Computed values

[DFT-r2SCAN] Sn3Ag2Ba (space group P6/mmm): average DOS within approximately ±0.2 eV of the Fermi level = 0.413 states/eV per atom, VRH shear modulus G = 12.90 GPa, VRH Young's modulus = 35.77 GPa, C11 = 63.43 GPa, C12 = 42.91 GPa, C13 = 40.54 GPa
[DFT-HSE06] GaY5 (space group P4/mmm): average DOS within approximately ±0.2 eV of the Fermi level = 1.037 states/eV per atom
[r2SCAN+SOC] GaV6Sb (space group Pm-3): average DOS within approximately ±0.2 eV of the Fermi level = 1.473 states/eV per atom
[rSCAN] Mo2N (space group R-3m), P = 4 GPa: average DOS within approximately ±0.2 eV of the Fermi level = 0.535 states/eV per atom, ⟨vF⟩ = 4.132 10⁵ m/s
[DFT-PBEsol] ScY2Mg3 (space group P4/mmm): average DOS within approximately ±0.2 eV of the Fermi level = 1.304 states/eV per atom, VRH shear modulus G = 22.74 GPa, VRH Young's modulus = 58.52 GPa, C11 = 56.05 GPa, C12 = 40.78 GPa, C13 = 39.78 GPa
[DFT-r2SCAN] HfMo2TiN2 (space group Pm), on the lattice of HfZr2TiN2: average DOS within approximately ±0.2 eV of the Fermi level = 0.663 states/eV per atom, free-carrier plasma energy averaged over all directions = 3.374 eV, orientationally averaged ρλ figure of merit = 14.38 10⁻¹⁶ Ω m²
[DFT-r2SCAN] Pt3Re (space group I4/mmm): average DOS within approximately ±0.2 eV of the Fermi level = 0.628 states/eV per atom, ⟨vF⟩ = 5.466 10⁵ m/s, free-carrier plasma energy averaged over all directions = 5.962 eV, free-carrier plasma energy in the ab plane = 6.774 eV, Drude ħω_p (c-axis component) = 3.853 eV, orientationally averaged ρλ figure of merit = 8.207 10⁻¹⁶ Ω m²
[r2SCAN+rVV10] PtNbTa (space group Fmmm), keeping the TaNbCo lattice: average DOS within approximately ±0.2 eV of the Fermi level = 0.783 states/eV per atom
[DFT-r2SCAN] TiTaNbRu3 (space group P3m1): average DOS within approximately ±0.2 eV of the Fermi level = 1.157 states/eV per atom, free-carrier plasma energy averaged over all directions = 4.367 eV, free-carrier plasma energy in the ab plane = 4.080 eV, Drude ħω_p (c-axis component) = 4.892 eV, orientationally averaged ρλ figure of merit = 8.996 10⁻¹⁶ Ω m², (ρλ)_ab = 9.869 10⁻¹⁶ Ω m²
[DFT-r2SCAN] AgSrSi (space group P6_3/mmc): average DOS within approximately ±0.2 eV of the Fermi level = 0.794 states/eV per atom
[TM] Nb4W3Mo2 (space group P-3m1): average DOS within approximately ±0.2 eV of the Fermi level = 0.538 states/eV per atom
[DFT-HSE06] Fe5Zr (space group F-43m), P = 5 GPa: average DOS within approximately ±0.2 eV of the Fermi level = 0.178 states/eV per atom, near-EF spin polarization = 54.12 %, maximum local spin moment = 3.179 μB
[optB88-vdW+U+SOC] ZnAuNd2Si2 (space group P-6m2), P = 4 GPa: average DOS within approximately ±0.2 eV of the Fermi level = 0.665 states/eV per atom, maximum local spin moment = 2.862 μB, max. abs. orbital moment on a single atom = 0.002 μB
[WC] PtYAs (space group P6_3mc): average DOS within approximately ±0.2 eV of the Fermi level = 0.318 states/eV per atom
[optB86b-vdW] MgRhCuZn (space group Pmmm): average DOS within approximately ±0.2 eV of the Fermi level = 0.278 states/eV per atom, ⟨vF⟩ = 6.622 10⁵ m/s
[DFT-r2SCAN] Mo4ZrTi (space group F-43m): average DOS within approximately ±0.2 eV of the Fermi level = 0.533 states/eV per atom
[WC] AlZnCa4 (space group P4/mmm): average DOS within approximately ±0.2 eV of the Fermi level = 0.798 states/eV per atom
[DFT-r2SCAN] MgCdPt2In2 (space group P-4m2): average DOS within approximately ±0.2 eV of the Fermi level = 0.395 states/eV per atom
[r2SCAN+SOC] W2CGe (space group R3m): average DOS within approximately ±0.2 eV of the Fermi level = 0.506 states/eV per atom, ⟨vF⟩ = 5.071 10⁵ m/s
[r2SCAN+rVV10] PtRu5 (space group P-6m2): average DOS within approximately ±0.2 eV of the Fermi level = 0.881 states/eV per atom
[rev-vdW-DF2] Y2ZrP3 (space group I4/mmm), -0.5% biaxial strain in the (001) plane: average DOS within approximately ±0.2 eV of the Fermi level = 0.264 states/eV per atom, E_strained − E_unstrained = 0.976 meV/atom, avg. in-plane stress (+ = tension) = -1.445 GPa
[DFT (LDA)] InTaMg2 (space group P4/mmm), keeping the Mg2HfIn lattice: average DOS within approximately ±0.2 eV of the Fermi level = 0.446 states/eV per atom, ⟨vF⟩ = 4.646 10⁵ m/s
[optB88-vdW] CuNiRu (space group P3m1): average DOS within approximately ±0.2 eV of the Fermi level = 1.173 states/eV per atom, ⟨vF⟩ = 3.074 10⁵ m/s
[WC] MgTa3 (space group P4/mmm): average DOS within approximately ±0.2 eV of the Fermi level = 0.776 states/eV per atom, ⟨vF⟩ = 3.904 10⁵ m/s